DFT results

Task: estimate the RPBE result for ruthenium at the Σ7 (321)[1̄11] symmetric tilt grain boundary in fcc rhodium (one solute atom per 0.81 nm²) (remark: only its sign in r2SCAN was checked against measurements).
Answer: Rice-Wang change in the work of separation per solute atom (negative if embrittling) (solute at its most stable site on either fracture surface) -0.04 eV

Q: What does r2SCAN ΔSCF on r2SCAN+rVV10 geometries give for a C atom (bonded to H and 2 C, and to 2 Ru of the surface) of intact adsorbed Mo(C6H6)2 on bare Ru(0001) (coverage 0.99 per nm²) (remark: its lab check passed, but had no case like this; partly dissociated, with a bond stretched by over 18%; at best metastable, as a reacted form is lower)?
A: The core-level C 1s binding energy (from the Fermi level, calibrated to one measured line) is 284.67 eV.

Q: What does detailed balance with unit sticking on rev-vdW-DF2 give for adsorbed AlHCl₂ on Al-terminated NiAl(100) (remark: this method missed its lab check on binding energies)?
A: The log10 of the desorption rate constant in s⁻¹ (200 °C) is -9.8, the log10 of the desorption rate constant in s⁻¹ (300 °C) is -5.2 and the log10 of the desorption rate constant in s⁻¹ (400 °C) is -2.0.

Q: What does HSE06 ΔSCF on r2SCAN+rVV10 geometries give for an N atom (in C6H18N3Sn; bonded to 2 C and Sn) of the adsorbed product of the step Sn(NMe2)4 → Sn(NMe2)3* + NMe2* on clean Ge(100)-p(2×2) surface with asymmetric dimers (coverage 0.78 per nm²) (remark: not checked against measurements; the product may have lower forms)?
A: The core-level N 1s binding-energy shift (relative to N bonded to 2 C and Sn in gaseous Sn(NMe2)4) is -0.04 eV.

Task: estimate the HSE06 ΔSCF on r2SCAN geometries result for an In atom (neighbours O at 2.02, 2.07, 2.26 and 2.27 Å; H at 1.79 Å; nearest metal Zn at 3.31 Å; 1.79 Å from the defect) at an O vacancy holding two H (charge +2; as one H on metal and a hydroxyl; the missing O was bonded to 2 In, 1 Ga and 1 Zn; nearest metals In at 2.2 Å, Zn at 2.2 Å, In at 2.3 Å, Ga at 2.3 Å and In at 3.4 Å) in amorphous mixed oxide of indium, gallium and zinc in the atomic proportions 5:1:3 (remark: not checked against measurements; a learned potential made the glass; without the cell's charged background, about 0.2 eV higher per unit of positive charge).
Answer: core-level In 3d binding-energy shift (relative to its element's mean in the defect-free film) 0.20 eV

Q: What does ωB97M-V//r2SCAN+rVV10 give for the reaction Sn(NH2)4* → Sn vacancy + Sn(NH2)4(g) at a top Sn atom (originally bonded to 6 F) on SnF₄(001) (1.65 nm² cell) (remark: not checked against measurements; a state may be metastable)?
A: The desorption energy of the etch product is 6.06 eV.

Q: What does DFT (PBEsol) give for MoSi2 (space group P6222) (C40 structure, in tension along [0001], other stresses relaxed) (remark: treated as a metal, though r2SCAN gives it a small gap; past the first instability in r2SCAN)?
A: The true tensile stress (at 30% tensile strain) is 37.6 GPa and the true tensile stress (at 32.5% tensile strain) is 37.0 GPa.

Q: What does hybrid DFT (HSE06) give for near-interfacial V_N (H added) in Si₃N₄/Si(001) (3.7 Å into the amorphous Si3N4 from interface 1) (remark: one site in one model; the passivant doesn't stay bonded at the defect; its depth differs with its charge; not checked against measurements)?
A: The binding energy (positive if bound) relative to a free H atom (charge +1 before and after) is 2.13 eV.

Task: estimate the r2SCAN on HSE06 geometries result for Ag on C's site in C (space group Fd-3m) (charge 0, spin 3/2, about Td symmetry, nucleus: Ag with 12 C at 1.90 to 2.58 Å, part of the defect and with the most spin).
Answer: net spin on the atom (in its Voronoi cell) 0.511 electrons

Task: estimate the r2SCAN molecular dynamics result for the recoil ejection of AlF2 from the surface of OH-terminated a-Al₂O₃, reconstructed, then dosed with HF at 1.8 nm⁻² (kick along the outward normal to the group AlF2 as a whole, which has 2 Al-O bonds to the surface and whose Al lies 1.68 Å below the highest atom, 1.11 nm² cell at 0 K, one trajectory after a recoil of 18.77 eV) (remark: may be off, as the trajectory didn't conserve energy well; a learned potential made the glass).
Answer: gain in potential energy (at 62.96 fs) 10.62 eV, gain in potential energy (at 76.46 fs) 11.36 eV, gain in potential energy (at 94.43 fs) 11.90 eV, gain in potential energy (at 141.91 fs) 10.54 eV and gain in potential energy (at 256.81 fs) 11.64 eV

Q: What does ωB97M-V//ωB97X-D3(BJ) give for the gas-phase dissociation Mn(OH)(hfac)⁻ → Mn(OH)⁻ + hfac (hfac: hexafluoroacetylacetonato) (remark: not checked against measurements; spin-contaminated)?
A: The dissociation energy at 0 K is 5.66 eV.

Task: estimate the r2SCAN on HSE06 geometries result for the Zr–O complex (Zr_Si–Oᵢ) in alpha-quartz silicon(IV) oxide (charge +1, spin 1/2, about C1 symmetry, nucleus: Si with 4 O at 1.60 to 1.62 Å, 3.61 Å from the atom with the most spin) (remark: the isotropic part lacks core polarization).
Answer: isotropic ²⁹Si hyperfine coupling a 1.06 MHz and axial ²⁹Si hyperfine coupling b (A∥ = a + 2b) -0.30 MHz

Q: What does PBE0-D3(BJ)/SMD//B3LYP-D4 give for the aqueous cleavage of the Si-O bond of Si(CH3)(OH)2-OSiH3 (a cluster model of a low-k organosilicate) by water (no further explicit waters, etchant at 1 mol/L, associative path) (remark: this method missed its lab check; the change with temperature is unreliable)?
A: The log10 of the Eyring rate per bond in s⁻¹ (80 °C, in pure water) is -9.9 and the log10 of the Eyring rate per bond in s⁻¹ (160 °C, in pure water) is -6.6.

Q: What does harmonic transition-state theory on RPBE//rev-vdW-DF2 give for the reaction Co(CH3CH(CH2)CH3)(tmeda)Cl* → Co(tmeda)Cl* + CH3CH(CH2)CH3* on Al/Co-terminated CoAl(110) (tmeda: tetramethylethylenediamine) (remark: no saddle was found on the path; further bonds break past the saddle)?
A: The log10 of the backward rate constant in s⁻¹ (300 °C, per site at unit coverages) is 5.4.

Q: What does DFT (r2SCAN) give for Sb diffusion by exchange with a vacancy in zirconium disilicide (space group Cmcm, #63) (on Si's site, paired with a vacancy of Si, axes c < a < b) (remark: this method missed its lab check)?
A: The activation energy of diffusion at a fixed vacancy concentration is 0.84 eV.

Task: estimate the DFT (r2SCAN) result for N_C at the Si-core 90° Shockley partial in the basal plane of carborundum (space group P6₃mc, #186) (4H polytype, Burgers vector 1/3⟨1-100⟩, line along ⟨11-20⟩, glide plane (0001), core structure: glide set, with the single-period reconstruction, one defect per 12.3 Å of line) (remark: this method missed its lab check in Si; the clean core has a lower form, which was corrected for).
Answer: binding energy to the dislocation (positive if they attract, charge +1) 0.26 eV

Q: What does r2SCAN+rVV10//rev-vdW-DF2 give for Al(Me-amd)Cl adsorbed on Al/Cu-terminated θ-CuAl2(101) (Me-amd: N,N'-dimethylacetamidinate) (remark: the same calculation in rev-vdW-DF2 missed its lab check)?
A: The formation energy (against Al(s), CH4(g), NH3(g), HCl(g) and H2(g)) is 1.28 eV.

Task: estimate the PBE0-D3(BJ)/SMD//B3LYP-D4 result for SiGe cluster model Si(GeH₃)₃-H undergoing Si-H oxidation by H₂SO₅ in water (3 further explicit waters, etchant at 1 mol/L, its parts already together, one-step oxidation) (remark: this method missed its lab check; B3LYP-D4 and ωB97M-V disagree, so the saddle may be misplaced).
Answer: Gibbs energy barrier at 25 °C (largest rise from the reactants or any minimum reached first) 103.2 kJ/mol and log10 of the Eyring rate per bond in s⁻¹ (25 °C, 1 mol/L of preassociated etchant) -5.3

Task: estimate the DFT (LDA) result for perovskite (BaTiO₃)_8 containing 1 Ba-site Ca and 1 Ti-site Hf (one quasi-random cell, stress-free, space group R3m, pseudocubic axes a ≤ b ≤ c) (remark: not checked against measurements; the cell is polar, so this may be a frozen ferroelectric's response; includes local shifts around the defects).
Answer: ionic polarization from formal charges 21.0 μC/cm²

Task: estimate the ωB97M-V/SMD//B3LYP-D4 result for water attack on cluster-modeled TiO₂ (Ti(OH)₃-OTi(OH)₃) with Ti-O bond rupture in aqueous solution (3 further explicit waters, in pure water, hydrolysis) (remark: this method missed its lab check; the metal has fewer neighbors than in many solids, so may react far more easily than its film; the metal may hold too few waters; ωB97M-V's barriers on metals are below measured ones; forms with a further bridge, which can be much lower, were left out).
Answer: gas-phase electronic part of the Gibbs energy barrier at 25 °C 59.9 kJ/mol, continuum solvation part of the Gibbs energy barrier at 25 °C -26.8 kJ/mol, zero-point part of the Gibbs energy barrier at 25 °C 5.3 kJ/mol and entropic (-TΔS) part of the Gibbs energy barrier at 25 °C 8.0 kJ/mol

Task: estimate the hybrid DFT (HSE06) result for Y replacing Sn (Y_Sn) in rutile tin(IV) oxide (charge +1, spin 1, about C2v symmetry, nucleus: O with 2 Sn at 2.16 Å and 1 Y at 2.40 Å, with the most spin, mean of 2 alike).
Answer: net p spin on the atom (in its PAW sphere) 0.708 electrons

Task: estimate the harmonic transition-state theory on r2SCAN+rVV10//rev-vdW-DF2 result for Al–C₂H₅ bond cleavage in Al(Me-amd)(C₂H₅)* to give Al(Me-amd)* and C₂H₅* on the Al/Ru-terminated (110) surface of RuAl (Me-amd: N,N'-dimethylacetamidinate) (remark: the same calculation in rev-vdW-DF2 missed its lab check on barriers; the slab's lower magnetic state isn't used).
Answer: log10 of the forward rate constant in s⁻¹ (200 °C) 11.4, log10 of the forward rate constant in s⁻¹ (300 °C) 11.7, log10 of the forward rate constant in s⁻¹ (400 °C) 12.0 and log10 of the backward rate constant in s⁻¹ (300 °C, per site at unit coverages) 8.9

Task: estimate the transition-state theory with Eckart tunneling on PBE0-D3(BJ)//ωB97X-D3(BJ) result for the protolytic elimination of H₂ from GeH₃F + HF to form GeH₂F₂ in the gas phase (remark: the same calculation in ωB97M-V missed its lab check on rates).
Answer: log10 of the rate constant in cm³ molecule⁻¹ s⁻¹ (100 °C, high-pressure limit) -29.4, log10 of the rate constant in cm³ molecule⁻¹ s⁻¹ (200 °C, high-pressure limit) -25.8, log10 of the rate constant in cm³ molecule⁻¹ s⁻¹ (300 °C, high-pressure limit) -23.5 and log10 of the rate constant in cm³ molecule⁻¹ s⁻¹ (400 °C, high-pressure limit) -21.8

Task: estimate the ωB97X-D3(BJ) result for the transition state of the gas-phase protolysis TiBr2I2 + HI → TiBrI3 + HBr (singlet path).
Answer: Ti-Br distance (breaking bond) 2.57 Å, Ti-Br Mayer bond order (breaking bond) 0.72, H-I distance (breaking bond) 1.82 Å, H-I Mayer bond order (breaking bond) 0.54, Ti-I distance (forming bond) 2.81 Å and Ti-I Mayer bond order (forming bond) 0.70

Q: What does r2SCAN+rVV10 give for a 3-atom nickel nucleus on the clean TiC(100) surface (lowest heaped or upright form)?
A: The shortest Ni-Ni distance within the cluster is 2.25 Å, the shortest distance to a surface C atom is 1.93 Å, the net Bader charge on the cluster is 0.17 e, the net Hirshfeld spin moment on the cluster is 2.5 μB and the adhesion energy against the free cluster frozen in this shape (positive if bound) is 5.22 eV.

Task: estimate the transition-state theory on rev-vdW-DF2//r2SCAN+rVV10 result for the reaction AsH3(g) → AsH2* + H* (dissociative adsorption; AsH2 goes to the In atom and H to the As atom) at a threefold atom at the trench's edge and the dimer atom that it bears (bare In and bare As) on clean β2(2×4) reconstruction of InAs(001) (2.96 nm² cell) (remark: r2SCAN+rVV10 missed its lab check on barriers).
Answer: log10 of the rate of crossing the barrier in s⁻¹ (from the gas at 1 Torr, per free site, 400 °C) -1.7, log10 of the rate of crossing the barrier in s⁻¹ (from the gas at 1 Torr, per free site, 550 °C) -0.9, log10 of the rate of crossing the barrier in s⁻¹ (from the gas at 1 Torr, per free site, 700 °C) -0.3, log10 of the rate constant of crossing the barrier in s⁻¹ (from the adsorbed state, 400 °C) 5.3, log10 of the rate constant of crossing the barrier in s⁻¹ (from the adsorbed state, 550 °C) 6.5 and log10 of the rate constant of crossing the barrier in s⁻¹ (from the adsorbed state, 700 °C) 7.4

Task: estimate the dielectric-dependent range-separated hybrid r2SCAN result for atomic gold adsorbed on suspended monolayer 2H-WSe₂ subjected to 4% equibiaxial tension (remark: a charge is only barely stable).
Answer: most stable charge with Fermi level in mid gap 0.00 e, highest stable charge 1 e and lowest stable charge -1 e

Q: What does DD-RSH-CAM give for W replacing Sr (W_Sr) in Aurivillius-phase strontium bismuth tantalum oxide (space group Cmc2₁, #36) (remark: spin-orbit coupling matters here, and is left out; less sure for a partly filled d or f shell)?
A: The transition level above valence band (+1/0) is 4.26 eV and the transition level below conduction band (+1/0) is 0.17 eV.

Q: What does DFT (LDA) give for polar orthorhombic (Pca21) Hf0.5Zr0.5O2 with Zn on 3.12% of the cation sites and compensating vacancies on 1.56% of the O sites ((111) film at +2% biaxial strain, one quasi-random Zr16Hf15ZnO63 cell, single domain, axis 1 the long one and 3 along the polarization as counted from fluorite) (remark: not checked against measurements)?
A: The elastic constant C44 is 73 GPa, the elastic constant C55 is 68 GPa and the elastic constant C66 is 103 GPa.

Q: What does DFT (r2SCAN) give for an O atom (bonded to 2 In and 2 Zn; 3.96 Å from the defect) at interstitial H (charge +1; as a hydroxyl; nearest metals Zn at 2.3 Å, Zn at 2.3 Å, Zn at 2.6 Å, Zn at 2.9 Å and In at 3.0 Å) in indium zinc oxide (amorphous, 1 In per 1 Zn) (remark: not checked against measurements; a learned potential made the glass; without the cell's charged background, about 0.2 eV higher per unit of positive charge; with the core hole its sign may differ)?
A: The initial-state O 1s binding-energy shift (relative to its element's mean in the defect-free film) is 0.06 eV and the initial-state O 1s binding-energy shift (relative to the same atom without the defect) is 0.01 eV.

Task: estimate the r2SCAN on HSE06 geometries result for the C–Hf complex (C_Si–Hf_Si) in beta-trisilicon tetranitride (charge -1, spin 1/2, about Cs symmetry, nucleus: N with 3 Si at 1.73 to 1.75 Å, 3.84 Å from the atom with the most spin, mean of 2 alike) (remark: in a test radical the isotropic part was over 25% off the all-electron value).
Answer: isotropic ¹⁴N hyperfine coupling a 7.29 MHz and axial ¹⁴N hyperfine coupling b (A∥ = a + 2b) 0.42 MHz

Task: estimate the DFT (PBEsol) result for a periodically ordered alloy containing 1 Ge_In per 8 In lattice sites in indium monophosphide (space group F4̄3m, #216) (neutral In7GeP8 cell of symmetry F-43m, in shear on (111) along [11-2], other stresses relaxed) (remark: not checked against measurements; earlier instabilities weren't tested).
Answer: ideal shear strength (first peak of the true stress) 3.10 GPa, engineering shear strain at the peak stress 31.5 % and change in the ideal shear strength from the pure host's -22.1 %